| formula | system | method | remark | result |
|---|---|---|---|---|
| clean AlN(11-20) surface | reaction GeH4(g) → GeH3* + H* (dissociative adsorption; GeH3 goes to the N atom and H to the Al atom) at two bonded surface atoms (bare Al and bare N), 1.07 nm² cell | transition-state theory on RPBE//r²SCAN+rVV10 | r2SCAN+rVV10 missed its lab check on barriers | log10 of the reaction rate per free site (s⁻¹) from the gas phase at 1 Torr and 1100 °C -0.6; log10 of the reaction rate per free site (s⁻¹) from the gas phase at 1 Torr and 1350 °C -0.1; log10 of the reaction rate per free site (s⁻¹) from the gas phase at 1 Torr and 1600 °C 0.3 |
| SnO2(110) (rutile, fluorinated, F coverage 9.3 nm⁻²) | reaction Sn(HCOO)2* + F* + HCOOH(g) → Sn(HCOO)3* + HF(g) at a top Sn atom (originally bonded to 5 O and 1 F), 1.29 nm² cell | HSE06-D3(BJ)//r²SCAN+rVV10 | not checked against measurements; a state may be metastable; sensitive to the slab's thickness | ligand-uptake reaction energy 0.31 eV |
| silicon | complex formed by a substitutional zinc dopant and a substitutional zinc dopant (Zn_Si–Zn_Si), in its lowest form at each charge | HSE06 | the spin is unsure | (0/-1) charge transition level above the VBM at -1.5% hydrostatic volume change 0.330 eV; (0/-1) charge transition level above the VBM at +1.5% hydrostatic volume change 0.328 eV; charge transition level ε(0/-1) relative to the VBM at -2% biaxial strain in the (001) plane, most favorable defect orientation 0.176 eV; charge transition level ε(0/-1) relative to the VBM at +2% biaxial strain in the (001) plane, most favorable defect orientation 0.129 eV; ε(0/-1) − E_VBM for the lowest-energy orientation under [110] uniaxial stress at -1% strain 0.231 eV; ε(0/-1) − E_VBM for the lowest-energy orientation under [110] uniaxial stress at +1% strain 0.247 eV |
| adsorbed Mg cluster of size n = 5 on Ag(111) | lowest form found, unreacted with the surface | r²SCAN+rVV10 | this method missed its lab check | average adatom–adatom binding energy per atom of the cluster, isolated-adatom reference (positive = attractive) 0.19 eV; ΔE for detaching one adatom to infinite separation on the surface 0.36 eV; energy per metal atom referenced to the bulk phase of the metal 0.10 eV; E_bind per atom, free-atom reference (positive = stable) 1.72 eV; fragmentation energy, N → 3 + 2 atoms, both fragments adsorbed 0.43 eV |